With ωB97X-D3(BJ), we obtain for gaseous TaCl4(NC4H8)⁻ (doublet, anion of: tetrachloro(pyrrolidino)tantalum) a θ_max(Cl–Ta–N) of 110 °. Calculations on gaseous TaCl3(NEtMe)⁻ (singlet, anion of: trichloro(ethylmethylamido)tantalum) with ωB97X-D3(BJ) (remark: a ground state's spin is unsure) yield a θ_max(Cl–Ta–N) of 143 °. With ωB97X-D3(BJ), we obtain for gaseous TaCl4(NEtMe)⁺ (doublet, cation of: tetrachloro(ethylmethylamido)tantalum) (remark: the ion is at best metastable) a θ_max(Cl–Ta–N) of 130 °.